{"compound": "ordered In0.75Al0.25As", "space_group": "R3m, No. 160", "method": "PET-OMat-S+D3(BJ) (machine-learned potential)", "lowest optical phonon at the zone centre (negative if imaginary) [cm⁻¹]": 34.40}
{"compound": "InAl2B2N5", "space_group": "Imm2, No. 44", "system": "-1.5% uniaxial deformation along [001]", "method": "PBEsol", "lowest optical phonon at the zone centre (negative if imaginary) [cm⁻¹]": 137.1}
{"compound": "SnSi4Ge2C", "space_group": "Pm", "system": "-1% biaxial strain in the (001) plane", "method": "PBEsol", "lowest optical phonon at the zone centre (negative if imaginary) [cm⁻¹]": 50.36}
{"compound": "MgZr3N", "space_group": "Pmmm, No. 47", "system": "-1.2% (100) biaxial strain", "method": "PBEsol", "lowest optical phonon at the zone centre (negative if imaginary) [cm⁻¹]": 138.3}